Q: What does PBE0-D3(BJ) give for the gas-phase reaction BMe2(OiPr) → BMe2(OH) + propene (remark: not checked against measurements)?
A: The single-step enthalpy barrier at 298 K is 248.3 kJ mol⁻¹ and the single-step entropy of activation, ΔS‡, at 298 K and 1 bar is 16 J/(mol K).

Task: estimate the r2SCAN-D4//PBE0-D3(BJ) result for the gas-phase reaction Y(EtCp)3 + H2O → Y(EtCp)2(OH) + EtCpH (remark: not checked against measurements; the saddle lies below the separated products; the barrier from the reactants' complex may be much higher).
Answer: one-step activation enthalpy at 298 K relative to the separated reactants -16.5 kJ mol⁻¹

Task: estimate the ωB97M-V//PBE0-D3(BJ) result for the gas-phase reaction SiH3(SMe) → SiH2 + MeSH (remark: not checked against measurements; the saddle lies below the separated products).
Answer: single-step enthalpy barrier at 298 K 252.2 kJ mol⁻¹, GTS − G_reactants at 298 K and 1 bar, single step 251 kJ mol⁻¹, GTS − G_reactants at 500 K and 1 bar, single step 250 kJ mol⁻¹ and GTS − G_reactants at 700 K and 1 bar, single step 249 kJ mol⁻¹

Q: What does ωB97M(2)//PBE0-D3(BJ) give for the gas-phase reaction Y(vinyl)3 → YH(vinyl)2 + C2H2 (remark: not checked against measurements; the saddle lies below the separated products)?
A: The single-step enthalpy barrier at 298 K is 148.2 kJ mol⁻¹.

Task: estimate the ωB97M-V//PBE0-D3(BJ) result for the gas-phase reaction GaCl2(NEtMe) → GaCl2(NHMe) + C2H4 (remark: not checked against measurements).
Answer: single-step enthalpy barrier at 298 K 311.6 kJ mol⁻¹, GTS − G_reactants at 298 K and 1 bar, single step 313 kJ mol⁻¹, GTS − G_reactants at 500 K and 1 bar, single step 313 kJ mol⁻¹ and GTS − G_reactants at 700 K and 1 bar, single step 314 kJ mol⁻¹

Task: estimate the r2SCAN-D4//ωB97X-D3(BJ) result for the gas-phase reaction CH3C(O)OH + SiH(NH2)3 → H2 + Si(NH2)3(OC(O)(CH3)) (second reactant: a molecular model of a hydride on nitride; surface modeled: silicon nitride) (remark: not checked against measurements).
Answer: enthalpic barrier at 298 K from infinitely separated reactants along the singlet reaction path 54.0 kJ mol⁻¹

Task: estimate the ωB97M(2)//PBE0-D3(BJ) result for the gas-phase reaction TiCl3(NHMe) → TiHCl3 + HN=CH2 (remark: not checked against measurements; the saddle lies below the separated products).
Answer: single-step enthalpy barrier at 298 K 211.9 kJ mol⁻¹

Q: What does ωB97M-V//ωB97X-D3(BJ) give for the gas-phase reaction Si(CH3)2(N(CH3)2)2 + SiCl(OSiH3)3 → SiCl(CH3)2(N(CH3)2) + Si(OSiH3)3(N(CH3)2) (second reactant: a molecular model of a chloride; surface modeled: silica) (remark: not checked against measurements; part of the path wasn't followed, so the barrier may be higher)?
A: The enthalpic barrier at 298 K from infinitely separated reactants along the singlet reaction path is 77.4 kJ mol⁻¹.

Task: estimate the PBE0-D3(BJ) result for the gas-phase reaction RhCp(chd) + H2 → RhH(chd) + CpH (chd: 1,3-cyclohexadiene) (remark: not checked against measurements; the saddle lies below the separated products; oxidative addition wasn't searched).
Answer: one-step activation enthalpy at 298 K relative to the separated reactants 156.2 kJ mol⁻¹ and ΔS^‡ of the elementary step at 298 K and 1 bar, vs. separated reactants -111 J/(mol K)

Q: What does ωB97M(2)//PBE0-D3(BJ) give for the gas-phase reaction AlCl2(NHEt) → AlHCl2 + HN=CHMe (remark: not checked against measurements; the saddle lies below the separated products)?
A: The single-step enthalpy barrier at 298 K is 148.0 kJ mol⁻¹.

Q: What does r2SCAN-D4//PBE0-D3(BJ) give for the gas-phase reaction SnH3(OMe) → SnH4 + HCHO (remark: not checked against measurements)?
A: The single-step enthalpy barrier at 298 K is 212.3 kJ mol⁻¹.

Q: What does PBE0-D3(BJ) give for the gas-phase reaction Mo(OtBu)6 + H2O → Mo(OH)(OtBu)5 + tBuOH (remark: not checked against measurements; the barrier from the reactants' complex may be much higher)?
A: The one-step activation enthalpy at 298 K relative to the separated reactants is 167.5 kJ mol⁻¹ and the ΔS^‡ of the elementary step at 298 K and 1 bar, vs. separated reactants is -190 J/(mol K).

Task: estimate the r2SCAN-D4//ωB97X-D3(BJ) result for the insertion channel of the gas-phase SiH₂ + Ti(CH₃)Cl₃ reaction leading to Ti(SiH₂CH₃)Cl₃ (remark: the same calculation in ωB97M-V missed its lab check on activation energies).
Answer: enthalpic barrier at 298 K from infinitely separated reactants along the singlet reaction path -8.9 kJ mol⁻¹

Q: What does ωB97M-V//PBE0-D3(BJ) give for the gas-phase reaction Ti(OiPr)4 + SiH4 → TiH(OiPr)3 + SiH3(OiPr) (remark: not checked against measurements; the saddle lies below the separated products; a lower saddle may have been missed)?
A: The one-step activation enthalpy at 298 K relative to the separated reactants is 54.9 kJ mol⁻¹, the one-step Gibbs free energy barrier at 298 K and 1 bar relative to the separated reactants is 103 kJ mol⁻¹, the one-step Gibbs free energy barrier at 500 K and 1 bar relative to the separated reactants is 136 kJ mol⁻¹ and the one-step Gibbs free energy barrier at 700 K and 1 bar relative to the separated reactants is 168 kJ mol⁻¹.

Task: estimate the ωB97M-V result for the gas-phase reaction TiCp2Me2 + H2 → TiCp2HMe + CH4 (remark: not checked against measurements).
Answer: one-step activation enthalpy at 298 K relative to the separated reactants 100.0 kJ mol⁻¹, one-step Gibbs free energy barrier at 298 K and 1 bar relative to the separated reactants 139 kJ mol⁻¹, one-step Gibbs free energy barrier at 500 K and 1 bar relative to the separated reactants 166 kJ mol⁻¹, one-step Gibbs free energy barrier at 700 K and 1 bar relative to the separated reactants 195 kJ mol⁻¹ and ΔS^‡ of the elementary step at 298 K and 1 bar, vs. separated reactants -130 J/(mol K)

Q: What does PBE0-D3(BJ) give for the gas-phase reaction NbCl5 + NH3 → NbCl4(NH2) + HCl (remark: not checked against measurements; the barrier from the reactants' complex may be much higher)?
A: The one-step activation enthalpy at 298 K relative to the separated reactants is 26.5 kJ mol⁻¹ and the ΔS^‡ of the elementary step at 298 K and 1 bar, vs. separated reactants is -144 J/(mol K).